Calculated properties

At the HISS level, neutral N at an interstitial site (Nᵢ) in orthorhombic ZrFe₁₂ [#71] (26-atom cell) shows a total spin moment per cell of 64.88 μB and a maximum local spin moment of 3.176 μB.
According to PBEsol+SOC, a H-for-O substitution (HO) (next to 2 Mo and 2 Ni) in hexagonal Ni₂Mo₃O₈ [#186] (1 in 16) has a total spin moment per cell of 6.987 μB.
According to r²SCAN, a neutral Ni vacancy defect (VNi) in tetragonal MgPt₂Ni [#123] (32-atom cell) (remark: doubtful) has a total spin moment per cell of 8.084 μB.
At the AM05 level, a F-for-O substitution (FO) (site 3 of 6) in triclinic BaLaZnNbO₆ [#1] (1 in 24) shows a total spin moment per cell of 1 μB and a maximum local spin moment of 0.578 μB.
At the r²SCAN level, a Mn-for-Ge substitution (MnGe) in scheelite-type zirconium germanate (1 in 4) shows a total spin moment per cell of 3 μB and a maximum local spin moment of 2.520 μB.
At the r2SCAN+D3(BJ)-ATM level, a neutral Zn vacancy (site 5 of 5) in MgZn5S5Se [P3m1] (36-atom cell) (remark: doubtful: the moment doesn't fit the electron count, so bands are partly filled on this k-mesh) shows a total spin moment per cell of 0.750 μB and a maximum local spin moment of 0.239 μB.
According to GGA-PBEsol, a neutral Ra vacancy defect (VRa) in cubic Ra₂ZnTeO₆ [#225] (30-atom cell) has a total spin moment per cell of 1.996 μB and a maximum local spin moment of 0.150 μB.
At the r²SCAN level, a K-for-Ba substitution (KBa) in monoclinic Ba₂In₂O₅ (barium indate) [#12] (12.5% K) shows a total spin moment per cell of 1 μB and a maximum local spin moment of 0.589 μB.
At the TASK level, Cu substituting for Zn in ZnBr2 [P42/nmc] (1 in 8) shows a total spin moment per cell of 1 μB and a maximum local spin moment of 0.501 μB.
According to GGA-PBEsol, a neutral Ge interstitial in HfTiGe2O8 [Cm] (36-atom cell) has a total spin moment per cell of 2 μB and a maximum local spin moment of 0.493 μB.
At the GGA-PBEsol level, Cd substituting for Lu in LiLuC2O6 [R-3] (1 in 4) shows a total spin moment per cell of 1 μB and a maximum local spin moment of 0.054 μB.
At the LDA level, a Se-for-Br substitution (SeBr) (next to 2 Ca and 1 Mn) in a sheet of Ca₂MnBr₆ (1 in 18) shows a total spin moment per cell of 14 μB and a maximum local spin moment of 4.791 μB.